Formula & Symmetry & Functional & Remark & Onset of direct absorption at 1 per μm [eV] & Calculated onset above band gap [eV] & Onset of direct absorption at 10 per μm [eV] & Direct absorption at 589 nm [per μm] & Efficiency of an ideal solar cell 0.5 μm thick by direct absorption [%] \\
\hline
C3H5F6FeN4O3P & P-1 & r²SCAN+rVV10 shifted to the HSE06 gap & - & 3.26 & 0.02 & 3.29 & 0.00 & 2.0 \\
Cs2PrSmS4 & P2/m & r²SCAN+rVV10 shifted to the HSE06 gap & 4f levels left out & 3.36 & 0.38 & 3.55 & 0.00 & 1.8 \\
Ni(BF4)2 & C2/c & r²SCAN+U+rVV10 shifted to the HSE06 gap & - & 6.49 & 0.03 & 7.30 & 0.00 & 0.0 \\
Sc2(SO4)3 & R-3c & r²SCAN shifted to the HSE06 gap & - & 6.66 & 0.11 & 6.78 & 0.00 & 0.0 \\
RbCuCdS2 & Cmme & r²SCAN+rVV10 shifted to the HSE06 gap & - & 3.74 & 0.67 & 4.16 & 0.00 & 0.5 \\
Na2Li2PdO4 & C2/m & r²SCAN shifted to the HSE06 gap & - & 2.97 & 0.36 & 3.51 & 0.00 & 4.5 \\
C4H5LiO2 & C2/c & r²SCAN+rVV10 shifted to the HSE06 gap & - & 5.19 & 0.17 & 5.23 & 0.00 & 0.0 \\
Li2HgMnCl6 & R3 & r²SCAN+U shifted to the HSE06 gap & - & 3.66 & 0.42 & 3.85 & 0.00 & 0.9 \\
beta-K3AlF6 & - & r²SCAN shifted to the HSE06 gap & - & 9.37 & 0.45 & 9.93 & 0.00 & 0.0 \\
type III KGdP4O12 & - & r²SCAN shifted to the HSE06 gap & - & 7.50 & 0.11 & 9.84 & 0.00 & 0.0 \\
KNaTa2O6 & P4/mmm & r²SCAN shifted to the HSE06 gap & - & 4.38 & 0.72 & 4.55 & 0.00 & 0.0 \\
KSrCrF6 & P-31c & r²SCAN+U shifted to the HSE06 gap & - & 6.12 & 0.09 & 8.74 & 0.00 & 0.0 \\
Na3NdAc2Se6 & C2/m & r²SCAN+rVV10 shifted to the HSE06 gap & 4f levels left out & 3.38 & 0.53 & 3.48 & 0.00 & 1.9 \\
Mg(IO3)2 & P2_1 & r²SCAN shifted to the HSE06 gap & - & 5.13 & 0.14 & 5.28 & 0.00 & 0.0 \\
YInS3 & R-3 & r²SCAN shifted to the HSE06 gap & - & 2.95 & 0.15 & 3.36 & 0.00 & 4.7 \\
Cs4Rb3KBr8 & R-3m & r²SCAN+rVV10 shifted to the HSE06 gap & - & 5.55 & 0.02 & 6.30 & 0.00 & 0.0 \\
SrZnF4 & Cmc2_1 & r²SCAN shifted to the HSE06 gap & - & 8.33 & 1.45 & 8.68 & 0.00 & 0.0 \\
C12H12ClCuN4O4S4 & P-1 & r²SCAN+rVV10 shifted to the HSE06 gap & - & 3.23 & 0.04 & 3.27 & 0.00 & 2.6 \\
K2NaScCl6 & P2_1/c & r²SCAN+rVV10 shifted to the HSE06 gap & - & 5.82 & 0.05 & 5.90 & 0.00 & 0.0 \\
Tl2BiP2S7 & C2/c & r²SCAN+rVV10 shifted to the HSE06 gap & - & 2.96 & 0.18 & 3.19 & 0.00 & 4.8 \\
Bi3HfNbO9 & P2_1 & r²SCAN shifted to the HSE06 gap + spin-orbit coupling & - & 3.94 & 0.27 & 4.40 & 0.00 & 0.1 \\
Sr4N2HI & R-3m & r²SCAN shifted to the HSE06 gap & - & 2.92 & 0.04 & 3.25 & 0.00 & 5.5 \\
BiAsO4 & I41/a & r²SCAN shifted to the HSE06 gap & - & 4.56 & 0.18 & 4.82 & 0.00 & 0.0 \\
AgAlS2 & Pna21 & r²SCAN shifted to the HSE06 gap & - & 3.44 & 0.12 & 4.59 & 0.00 & 1.6 \\